| Crystal | Symmetry | Method | Remark | Result |
|---|---|---|---|---|
| Cu2MnSrBaAs2O2 | I4mm, No. 107 | r2SCAN meta-GGA | - | field gradient Vzz (Ba) -5.16 ×10²¹ V/m²; field gradient's asymmetry (Ba) 0.00; quadrupole coupling size (Ba) 29.4 MHz; highest NQR line (Ba) 14.7 MHz; field gradient Vzz (Sr) 0.25 ×10²¹ V/m²; field gradient's asymmetry (Sr) 0.00 |
| Ga4Fe2Zr3 | C2/m, No. 12 | r2SCAN meta-GGA | - | elastic constant (C46) 2.8 GPa |
| ScHf3Ir12 | P4/mmm | r2SCAN meta-GGA | - | states at the Fermi level per eV per atom of its element (Sc 3d) 0.55; states at the Fermi level per eV per atom of its element (Hf 5d) 0.41; states at the Fermi level per eV per atom of its element (Ir 5d) 0.80 |
| Mg2Al | Cmcm | r2SCAN meta-GGA | - | formation energy 0.03 eV per atom |
| TlHgBr2F | P21/m | r²SCAN+rVV10 | - | mean Bader basin volume (Tl) 29.5 Å³; mean Bader basin volume (Hg) 20.8 Å³; mean Bader basin volume (Br) 34.7 Å³; mean Bader basin volume (F) 14.3 Å³ |
| Zr2PdCu | Amm2 | r2SCAN meta-GGA | - | log moment slope with log volume 1.31; hydrostatic bulk modulus 134 GPa |
| ScAgGa2 | Pnma | r2SCAN meta-GGA | metallic, and in good metals electrons carry most of the heat | bulk over shear modulus 1.71; longitudinal sound speed 5.02 km/s; transverse sound speed 2.88 km/s; mean sound speed 3.20 km/s; Debye temperature 367 K; minimum lattice thermal conductivity 0.89 W/(m K) |
| Sn2SrSb | P4/mmm, No. 123 | r²SCAN+rVV10 | - | volume 28.3 Å³ per atom |